Simulation summary

PET-MAD-S 1.6 (machine-learned potential) predicts that Ca2Ag5AuGa4 [Immm] has a ΔEf of -0.30 eV atom⁻¹. DFT-HSE06 gives SnSb2Te4 [R-3m] (-2.4% biaxial strain in the (0001) plane) a calculated smallest direct gap of 0.612 eV.